DFT-r2SCAN gives IrSiP in No. 31 ((010) plane strained biaxially by +1.5%) a strain-induced change in total energy of 7.614 meV per atom and an average in-plane stress (tensile positive) of 5.277 GPa. DFT-HSE06 predicts that Cd₅ZnS₂Te₄ in No. 8 (+3% biaxial strain in (001), no Poisson relaxation) (remark: doubtful: two programs disagree under PBEsol) has a strain-induced change in total energy of 16.59 meV per atom. EAM (force field) gives Fe₂Co₅Ni in No. 139 (uniaxial [001] strain of -3%) a strain-induced change in total energy of 1.243 meV per atom and a σ_uniaxial (tensile > 0) of -1.003 GPa. SevenNet-0 (machine-learned potential) gives Pt₂Ni₃Pb₄ in No. 156 ((0001) plane strained biaxially by -2.25%) a strain-induced change in total energy of 9.160 meV per atom and an average in-plane stress (tensile positive) of -3.300 GPa. PET-OMat-S (machine-learned potential) gives SrSn₃Ti₄O₁₂ in No. 38 (uniaxial [010] strain of -0.5%) a strain-induced change in total energy of 0.140 meV per atom and a σ_uniaxial (tensile > 0) of -0.607 GPa. DFT (LDA) predicts that hexagonal-diamond Ge ((11-20) plane strained biaxially by +4.5%) has a strain-induced change in total energy of 42.74 meV per atom and an average in-plane stress (tensile positive) of 6.287 GPa. GFN1-xTB (tight binding) gives fcc Ir ((110) plane strained biaxially by +1.5%) a strain-induced change in total energy of 9.304 meV per atom and an average in-plane stress (tensile positive) of 5.894 GPa. PET-OMAD-S (machine-learned potential) predicts that NaCl-type LuBi (uniaxial [001] strain of -1.5%) has a strain-induced change in total energy of 2.363 meV per atom and a σ_uniaxial (tensile > 0) of -1.710 GPa. MACE-MPA-0+D3(BJ) (machine-learned potential) predicts that KNbO₃ in No. 99 ([110]–[001] shear strain: +5.4%) has a strain-induced change in total energy of 8.064 meV per atom and a τ_shear of 3.918 GPa. GFN1-xTB (tight binding) gives BiTe in No. 225 (+1.5% biaxial strain in (001), no Poisson relaxation) a strain-induced change in total energy of 10.34 meV per atom and an average in-plane stress (tensile positive) of 3.362 GPa. DFT-PBEsol gives Mg₂RuH₆ in No. 225 (uniaxial [111] strain of -1%) a strain-induced change in total energy of 0.442 meV per atom and a σ_uniaxial (tensile > 0) of -1.413 GPa. PET-OMat-S (machine-learned potential) predicts that Al₄ZrTi₂O₁₂ in No. 148 (uniaxial [11-20] strain of -3%) has a strain-induced change in total energy of 7.975 meV per atom and a σ_uniaxial (tensile > 0) of -8.436 GPa. PET-OMAD-S (machine-learned potential) predicts that W₂Si₃Ge in No. 38 (uniaxial [100] strain of +1.2%) has a strain-induced change in total energy of 2.453 meV per atom and a σ_uniaxial (tensile > 0) of 4.708 GPa. DFT-PBEsol predicts that corundum-type Mg₄Ta₂O₉ (+3% biaxial strain in (11-20), no Poisson relaxation) has a strain-induced change in total energy of 19.63 meV per atom and an average in-plane stress (tensile positive) of 9.504 GPa. MACE-MPA-0 (machine-learned potential) predicts that Ca₃Zn₂Ga in No. 164 ((10-10) plane strained biaxially by -0.5%) has a strain-induced change in total energy of 0.281 meV per atom and an average in-plane stress (tensile positive) of -0.363 GPa. CHGNet 0.3.0 (machine-learned potential) gives Sr3V2O8 in R-3m (-1.5% biaxial strain in the (0001) plane) a strain-induced change in total energy of 2.143 meV per atom and an average in-plane stress (tensile positive) of -1.542 GPa.